Simulation summary

Compound; Case; Method; Remark; ¹⁷O quadrupole coupling constant (C_Q) [MHz]; Quadrupolar asymmetry parameter η_Q
InGaZnO4 in the amorphous phase; "O atom (bonded to 2 Ga and 2 Zn; 3.42 Å from the defect) at an O vacancy holding two H (charge +2; as one H on metal and a hydroxyl; the missing O was bonded to 2 Ga and 1 Zn; nearest metals Ga at 2.0 Å, Zn at 2.1 Å, Ga at 2.5 Å, Ga at 3.1 Å and In at 3.4 Å)"; DFT (r2SCAN); "such values missed their lab check; a learned potential made the glass"; 3.23; 0.44